La2AgZn16 in R3m was studied in r2SCAN, where its R(450 nm) equals 68 %, its R(550 nm) equals 66 %, its R(633 nm) equals 64 % and its R(650 nm) equals 64 %.
Within r2SCAN, SnZn5Ca6 in Immm is found to have a R(450 nm) of 55 %, a R(550 nm) of 57 %, a R(633 nm) of 55 % and a R(650 nm) of 56 %.
Ir4HfLa2Ge3 in P-4m2 was studied in r2SCAN, where its R(450 nm) equals 46 %, its R(550 nm) equals 40 %, its R(633 nm) equals 42 % and its R(650 nm) equals 42 %.
Within r²SCAN+rVV10, Ni2Te in P-3m1 is found to have a R(450 nm) of 50 %, a R(550 nm) of 52 %, a R(633 nm) of 53 % and a R(650 nm) of 53 %.
Within r2SCAN, IrLaSb in Pnma is found to have a R(450 nm) of 45 %, a R(550 nm) of 39 %, a R(633 nm) of 41 % and a R(650 nm) of 42 %.
Within r2SCAN, Zr3Y5 in Cmmm is found to have a R(450 nm) of 55 %, a R(550 nm) of 55 %, a R(633 nm) of 55 % and a R(650 nm) of 56 %.
Within r2SCAN, CoMnY2Si2 in P-4m2 is found to have a R(450 nm) of 39 %, a R(550 nm) of 46 %, a R(633 nm) of 48 % and a R(650 nm) of 49 %.
La12SnSi6 in Im-3 was studied in r2SCAN, where its R(450 nm) equals 49 %, its R(550 nm) equals 56 %, its R(633 nm) equals 56 % and its R(650 nm) equals 56 %.